rhombohedral titanium molybdenum carbide (TiMoC) (R3m, no. 160), (11-20) surface, 6.0 Å thick film | MS-PBEl | N(E) within ~0.2 eV of E_F: 0.838 states/eV per atom
rhombohedral AgRu intermetallic (R-3m, no. 166), (11-20) surface, 8.1 Å thick film | r²SCAN | N(E) within ~0.2 eV of E_F: 1.240 states/eV per atom
monoclinic Pt5Ni4 intermetallic (C2/m, no. 12), (100) surface, 8.0 Å thick film | r2SCAN+rVV10 | N(E) within ~0.2 eV of E_F: 0.806 states/eV per atom | spin polarization near the Fermi level: -44.59 % | max. atomic spin moment m_s: 1.138 μB
tetragonal CaPd2In7 intermetallic (I4/mmm, no. 139), (100) surface, 4.6 Å thick film | HSE12 | N(E) within ~0.2 eV of E_F: 0.535 states/eV per atom
Ti3Co2Cu (P-3m1), (10-10) surface, 10.9 Å film | r²SCAN (remark: doubtful) | N(E) within ~0.2 eV of E_F: 0.699 states/eV per atom | spin polarization near the Fermi level: 12.10 % | max. atomic spin moment m_s: 1.536 μB
tetragonal HfPd2In intermetallic (P4/mmm, no. 123), (110) surface, 7.1 Å thick film | HSE06 | N(E) within ~0.2 eV of E_F: 0.492 states/eV per atom
La2Pd2In (P4/mbm) | HSE06 (remark: doubtful) | N(E) within ~0.2 eV of E_F: 0.407 states/eV per atom
V5W4Cr (P4/mmm), (110) surface, 4.3 Å film | PBEsol | N(E) within ~0.2 eV of E_F: 1.536 states/eV per atom
monoclinic barium palladium germanide (Ba3Pd2Ge4) (C2/m, no. 12), (110) surface, 7.9 Å thick film | HSE06 | N(E) within ~0.2 eV of E_F: 0.479 states/eV per atom
hexagonal lanthanum copper zinc silicide (La2CuZnSi2) (P-6m2, no. 187), (11-20) surface, 8.3 Å thick film | PBEsol | N(E) within ~0.2 eV of E_F: 0.763 states/eV per atom
tetragonal Pt2Ni3 intermetallic (I4/mmm, no. 139), (101) surface, 10.6 Å thick film | PBEsol | N(E) within ~0.2 eV of E_F: 1.675 states/eV per atom | spin polarization near the Fermi level: -58.81 % | max. atomic spin moment m_s: 0.876 μB
hexagonal magnesium yttrium copper silicide (Mg3Y3CuSi2) (P-62m, no. 189), (10-10) surface, 18.5 Å thick film | SOGGA | N(E) within ~0.2 eV of E_F: 0.439 states/eV per atom
TaMo3 (P4/nmm), (001) surface, 12.7 Å film | PBEsol | N(E) within ~0.2 eV of E_F: 1.300 states/eV per atom
Sc6In2N (Fm-3m) | PBEsol | N(E) within ~0.2 eV of E_F: 0.883 states/eV per atom | Hill shear modulus: 54.61 GPa | Hill-averaged Young's modulus: 133.8 GPa | elastic stiffness coefficient c11: 134.5 GPa | elastic stiffness coefficient c12: 54.54 GPa | elastic stiffness coefficient c44: 67.30 GPa
monoclinic zirconium titanium molybdenum nitride (Zr2Ti4MoN7) (C2/m, no. 12), (001) surface, 13.5 Å thick film | r²SCAN | N(E) within ~0.2 eV of E_F: 0.500 states/eV per atom
CrSi2-type niobium digermanide, (0001) surface, 11.3 Å thick film | r2SCAN+SOC | N(E) within ~0.2 eV of E_F: 0.676 states/eV per atom
Mg3YSc3, (0001) film, about 13 Å thick (on the ordered crystal's own axes), with Cd for the outermost Mg | r²SCAN | N(E) within ~0.2 eV of E_F: 1.431 states/eV per atom
rhombohedral HfPd4Al3 intermetallic (R-3m, no. 166), (11-20) surface, 6.6 Å thick film | r²SCAN | N(E) within ~0.2 eV of E_F: 0.401 states/eV per atom
tetragonal Y3PdZn2 intermetallic (P4/mmm, no. 123), (110) surface, 5.0 Å thick film | r2SCAN+SOC | N(E) within ~0.2 eV of E_F: 1.114 states/eV per atom
orthorhombic manganese cobalt germanide (Mn6Co5Ge) (Cmmm, no. 65), (010) surface, 6.0 Å thick film | PBEsol | N(E) within ~0.2 eV of E_F: 1.097 states/eV per atom | spin polarization near the Fermi level: 2.82 % | max. atomic spin moment m_s: 3.227 μB
Fe5NiAl6 (Cmmm), (010) surface, 6.0 Å film | PBEsol | N(E) within ~0.2 eV of E_F: 1.106 states/eV per atom | spin polarization near the Fermi level: -54.75 % | max. atomic spin moment m_s: 1.829 μB
monoclinic TiSTe (P2/m, no. 10) | HSE06+D3(BJ) | N(E) within ~0.2 eV of E_F: 0.144 states/eV per atom
orthorhombic Ti5Cu intermetallic (Cmmm, no. 65) | r²SCAN | N(E) within ~0.2 eV of E_F: 1.362 states/eV per atom
monoclinic niobium molybdenum telluride (Nb2MoTe6) (C2/m, no. 12) | GAM (remark: doubtful) | N(E) within ~0.2 eV of E_F: 0.350 states/eV per atom